Computed values

| Formula | Symmetry | System | Theory | Remark | Stiffness of the softest long-wavelength acoustic wave (at 17.5% tensile strain) [GPa] | Stiffness of the softest long-wavelength acoustic wave (at 20% tensile strain) [GPa] | Stiffness of the softest long-wavelength acoustic wave (at 22.5% tensile strain) [GPa] |
|---|---|---|---|---|---|---|---|
| NbAl3 | I4/mmm | D022 structure, under a constant hydrostatic pressure of 4 GPa, in tension along [001], other stresses relaxed, stress and strain counted from the hydrostatic state | r2SCAN | past the first instability in r2SCAN | 30.8 | 12.3 | 14.0 |